First-principles data

bare W(110) versus amorphous Si3N4 with 4.3 NH2 and 4.3 NH per nm², initial uptake of Mo(CO)6 after the inhibitor iodoethane (100 Pa; a layer with a one-molecule gap in each cell wherever it stays), precursor at 10 Pa
functional: transition-state theory on r²SCAN+rVV10 (no better than guessing on published processes)
remark: this method missed its lab check on sticking probabilities; first steps on ideal surfaces, not a film's selectivity; one patch of a glass that a learned potential made; the slab has a lower form; this approach missed its lab check on selectivity; uptake on W(110) may be too high
log10(R_W(110)/R_Si3N4) for uptake at 150 °C: 11.8
log10(R_W(110)/R_Si3N4) for uptake at 250 °C: 10.3
log10(R_W(110)/R_Si3N4) for uptake at 350 °C: 9.3